First-principles data

compound & theory & result \\
\hline
Ca4Bi2O(001) (I4/mmm) deposited on Sr4P2O(001) (I4/mmm) & r2SCAN+rVV10 with HSE06 band edges & valence band step from Sr4P2O to Ca4Bi2O 1.80 eV; conduction band step from Sr4P2O to Ca4Bi2O 0.822 eV \\
AgLaOS(001) (P4/nmm) deposited on In2Ge2O7(110) (C2/m) & r2SCAN+rVV10 with HSE06 band edges & valence band step from In2Ge2O7 to AgLaOS 3.00 eV; conduction band step from In2Ge2O7 to AgLaOS 1.52 eV \\
P42/nmc Zn3P2(001) on I4/mmm La2O2Te(102), fit 2 & r2SCAN+rVV10 with HSE06 band edges & valence band step from La2O2Te to Zn3P2 1.22 eV; conduction band step from La2O2Te to Zn3P2 -0.230 eV \\
R3m KBrO3(11-20) on Cmcm Ta3N5(001) & r2SCAN+rVV10 with HSE06 band edges & valence band step from Ta3N5 to KBrO3 -2.05 eV; conduction band step from Ta3N5 to KBrO3 0.494 eV \\